{"compound": "gallium(III) nitride", "system": "(F_i–F_i) defect complex, charge -1, spin 1/2, about Cs symmetry, nucleus: Ga with 4 N at 1.96 to 1.97 Å, 2.46 Å from the atom with the most spin", "method": "r2SCAN on HSE06 geometries", "e²qQ/h for ⁶⁹Ga [MHz]": 5.60, "local spin population from Voronoi analysis [electrons]": 0.001}
{"compound": "InGaZnO4", "space_group": "P2/m", "system": "Pt on Ga's site, Ga and Zn ordered in rows, charge +2, spin 1/2, about C1 symmetry, nucleus: Ga with 5 O at 1.85 to 2.17 Å, 3.45 Å from the atom with the most spin", "method": "HSE06", "e²qQ/h for ⁶⁹Ga [MHz]": 21.7, "asymmetry parameter η": 0.85, "local spin population from Voronoi analysis [electrons]": 0.009, "atomic s spin population ρ_s (PAW sphere) [electrons]": 0.002, "atomic p spin population ρ_p (PAW sphere) [electrons]": 0.008, "d-orbital spin population in the atom's PAW sphere [electrons]": 0.005}
{"compound": "beta-Ga2O3", "space_group": "C2/m", "system": "Fe on Ga's site next to interstitial H, charge +1, spin 5/2, on the Ga site with 6 O at a mean 2.00 Å, about Cs symmetry, nucleus: Ga with 6 O at 1.93 to 2.08 Å, 3.06 Å from the atom with the most spin, mean of 2 alike", "method": "DD-PBE0 on HSE06 geometries", "e²qQ/h for ⁶⁹Ga [MHz]": 9.34, "local spin population from Voronoi analysis [electrons]": 0.003}